Within DFT (PBEsol), tetragonal zirconium oxide(100) (14.3 Å thick film) is found to have a mean distance to the nearest neighbour of 2.039 Å, a distance between the film's outermost nuclei of 13.12 Å and a shortest distance between two atoms of 1.999 Å.